Simulation summary

[PBEsol] HgZn2S3 in #160: harmonic average of the effective mass of holes over crystal directions = 0.307 m_e, modulus of rigidity (Hill average) = 25.71 GPa, aggregate Young's modulus Y (VRH) = 68.72 GPa, elastic constant C11 = 101.0 GPa, elastic constant C12 = 51.80 GPa
[TPSS] Ir4P5N3 in #1 (remark: doubtful: the gap is so narrow that the bands may be inverted): harmonic average of the effective mass of holes over crystal directions = 0.280 m_e
[HSE06] Pt4Ag2Se5S in Cm: harmonic average of the effective mass of holes over crystal directions = 1.149 m_e, Pt2AgSe3–Pt2AgS3 mixing energy (P-3m1 endmembers as reference) = 2.930 meV per atom
[r²SCAN+D3(BJ)] Hf3Pt2Se10 in #12: harmonic average of the effective mass of holes over crystal directions = 0.595 m_e
[r²SCAN+rVV10] TlNiGaF6 in #149 (remark: doubtful): harmonic average of the effective mass of holes over crystal directions = 8.228 m_e
[r²SCAN] ZnAl2SiAs4 in #121: harmonic average of the effective mass of holes over crystal directions = 0.259 m_e, modulus of rigidity (Hill average) = 46.38 GPa, aggregate Young's modulus Y (VRH) = 115.7 GPa, elastic constant C11 = 119.0 GPa, elastic constant C12 = 53.79 GPa, elastic constant C13 = 55.87 GPa
[PBEsol+D3] Li2SnS2Se in #36: harmonic average of the effective mass of holes over crystal directions = 0.630 m_e
[rVV10] GaSF in #58, two-dimensional crystal, 4 layers: harmonic average of the effective mass of holes over crystal directions = 6.981 m_e
[r²SCAN+D3(BJ)-ATM+SOC] indium monosulfide in #166, two-dimensional crystal, 1 layer: harmonic average of the effective mass of holes over crystal directions = 4.320 m_e
[AM05] Al2InGaTeSeS2 in #6: harmonic average of the effective mass of holes over crystal directions = 0.755 m_e
[r²SCAN] Fr2NiH4 in #139 (remark: doubtful): harmonic average of the effective mass of holes over crystal directions = 7.236 m_e
[PBEsol] LiAl2In3S4Se4 in #81: harmonic average of the effective mass of holes over crystal directions = 1.399 m_e, LiIn5S4Se4–LiAl5S4Se4 mixing energy (P-42m endmembers as reference) = -10.38 meV per atom
[GLLB-SC] CaMg3C6 in Pm: harmonic average of the effective mass of holes over crystal directions = 1.613 m_e
[r²SCAN+rVV10] Tl2TeCl2Br4 in #12: harmonic average of the effective mass of holes over crystal directions = 3.204 m_e
[PBEsol] Cu6V2S4Te3Se in #8: harmonic average of the effective mass of holes over crystal directions = 0.438 m_e, Cu3VS2Te2–Cu3VS2Se2 mixing energy (Cmm2 endmembers as reference) = 0.126 meV per atom
[r²SCAN+rVV10] Be3HgTe2S2 in #35: harmonic average of the effective mass of holes over crystal directions = 0.262 m_e, Be3HgTe4–Be3HgS4 mixing energy (P-43m endmembers as reference) = 77.30 meV per atom
[HSE06+D3] MgBrAt in C2/m (remark: doubtful): harmonic average of the effective mass of holes over crystal directions = 0.627 m_e
[HSE12] Mg2HgSe3 in #9 (remark: doubtful): harmonic average of the effective mass of holes over crystal directions = 0.443 m_e
[r²SCAN] CaP4 in P21/c: harmonic average of the effective mass of holes over crystal directions = 0.576 m_e
[MS0] TeAsCl in #156: harmonic average of the effective mass of holes over crystal directions = 0.775 m_e
[SCAN+rVV10] Rh4BiP3S4 in R3: harmonic average of the effective mass of holes over crystal directions = 0.518 m_e, median energy of optical transitions = 3.414 eV
[r²SCAN] CaCu3Si3GeO12 in #148: harmonic average of the effective mass of holes over crystal directions = 4.340 m_e, modulus of rigidity (Hill average) = 172.5 GPa, aggregate Young's modulus Y (VRH) = 425.3 GPa, largest single-site spin moment (m_max) = 0.688 μB, CaCu3Ge4O12–CaCu3Si4O12 mixing energy (Im-3 endmembers as reference) = 5.983 meV per atom, Hill-averaged Poisson ratio = 0.233
[r²SCAN] Ag2CdSiS2Se2 in #1: harmonic average of the effective mass of holes over crystal directions = 1.018 m_e
[MGGAC] KTlCdSiS4 in #23 (remark: doubtful): harmonic average of the effective mass of holes over crystal directions = 1.463 m_e
[revTPSS] Pb5S2SeTe2 in #44: harmonic average of the effective mass of holes over crystal directions = 0.135 m_e
[PBEsol+D3(BJ)] CdCl2 in R-3m, sheet, 2 layers (remark: doubtful): harmonic average of the effective mass of holes over crystal directions = 1.091 m_e
[TASK] NaLi2Lu3Rh3Sb3 in #44: harmonic average of the effective mass of holes over crystal directions = 0.172 m_e
[r²SCAN+SOC] Hg2Zn3S5 in Imm2: harmonic average of the effective mass of holes over crystal directions = 0.680 m_e
[rev-vdW-DF2] dehydroxylated pyrophyllite (Al2Si4O11) in P-1 (remark: doubtful): harmonic average of the effective mass of holes over crystal directions = 4.040 m_e
[LDA] CsRbO in #160 (remark: doubtful): harmonic average of the effective mass of holes over crystal directions = 5.310 m_e
[LDA (VWN)] LiScI4 in #12 (remark: doubtful): harmonic average of the effective mass of holes over crystal directions = 0.910 m_e
[optB88-vdW] Al4PAsSb2 in #156: harmonic average of the effective mass of holes over crystal directions = 0.276 m_e